When Sc2YLa3Se3S3 [Cm, no. 8] is calculated with BEEF-vdW, the ΔEf is -1.93 eV per atom. We ran DFT (LDA) on CoN [F-43m, no. 216] and found that its ΔEf is -0.21 eV per atom. When SrGeTeO6 [P312] is calculated with rev-vdW-DF2 (remark: doubtful: it includes the strain energy of another functional's geometry), the ΔEf is -1.97 eV per atom. We ran MACE-MPA-0 (machine-learned potential) on NbScGe [P4/nmm, no. 129] and found that its ΔEf is -0.66 eV per atom. When Ca2AgPt3 [R-3m] is calculated with AM05, the ΔEf is -0.71 eV per atom. When Zn2Cd2S3Se [Cmm2, no. 35] is calculated with DFT (LDA), the ΔEf is -0.73 eV per atom. When Ga2Hg2Sr [I4/mmm, no. 139] is calculated with MACE-MPA-0 (machine-learned potential), the ΔEf is -0.32 eV per atom. We ran TPSS on Rb2MgC2O6 [R-3m] and found that its ΔEf is -1.87 eV per atom. When Sn2CaS3 [I4/mmm, no. 139] is calculated with AM05, the ΔEf is -1.05 eV per atom. When LaAg4Ga2 [I4/mmm] is calculated with PET-OMat-S (machine-learned potential), the ΔEf is -0.21 eV per atom. When La2TmO4I [P4/mmm, no. 123] is calculated with SevenNet-l3i5 (machine-learned potential), the ΔEf is -3.19 eV per atom. When Cd2ZnMg3Cl6 [C2/m, no. 12] is calculated with DFT-PBEsol (remark: doubtful: it relaxed to a cell whose proportions differ from the given one's by over 8%), the ΔEf is -1.22 eV per atom.